At the RPBE level, an isolated Pd atom adsorbed at the B-type ledge of Ag(111) (triangular microfacet geometry) (remark: the same calculation in r2SCAN+rVV10 missed its lab check on metal adatoms) shows a step-foot adsorption energy, E_ads = E(slab+atom) − E(slab) − E(atom) of -2.654 eV. At the r2SCAN level, Ti on the Co sublattice at the Σ3 (112)[1-10] symmetric tilt GB of CaF2-type CoSi2 (substituting for Co 1.1 Å from the boundary plane, one solute atom per 1.04 nm²) (remark: not checked against measurements) shows a segregation energy from its most stable form, off the lattice sites beside an empty Co site, in bulk CoSi2 (negative if bound) of -0.50 eV.